First-principles data

monoclinic PdCo₃SiGe₃ (Cm, no. 8) was studied in GAM, where its density of states within about 0.2 eV of the Fermi energy equals 0.580 states/eV per atom.
SnTa2Te6 (P-1) was studied in rev-vdW-DF2, where its density of states within about 0.4 eV of the Fermi energy equals 0.532 states/eV per atom.
monoclinic LaAs₅ (P2₁/m, no. 11) was studied in r2SCAN, where its lattice parameter along the a axis equals 4.907 Å, its lattice parameter b equals 10.42 Å and its c-axis lattice parameter equals 6.022 Å.
The neutral Hf vacancy (site 1 of 2) in rhombohedral CaHf₄S₈ (R3̄m, no. 166) (26-atom cell) was studied in r2SCAN+SOC (remark: doubtful), where its density of states within about 0.4 eV of the Fermi energy equals 0.324 states/eV per atom.
Within PBEsol, trigonal Co₂Ag (P3̄m1, no. 164) is found to have a density of states within about 0.2 eV of the Fermi energy of 0.771 states/eV per atom, an electron spin polarization in an energy window around EF of -58.50 %, a shear modulus (VRH average) of 57.64 GPa, a Hill-averaged Young's modulus of 155.9 GPa, an elastic stiffness c11 of 293.2 GPa and an elastic stiffness c12 of 165.8 GPa.
tetragonal UPS(100) surface (P4/nmm, no. 129) (9.3 Å film) was studied in HISS (remark: doubtful: this k-mesh is coarse for a metal), where its work function equals 3.5 eV.
Within r2SCAN, Ba8SnGe3P8 (P1) is found to have an electron band mass of 0.57 m_e.
Neutral interstitial C in hexagonal MgZr₃C₂ (P6₃/mmc, no. 194) (36-atom cell, from the pure elements) was studied in PBEsol, where its formation enthalpy equals 0.2 eV.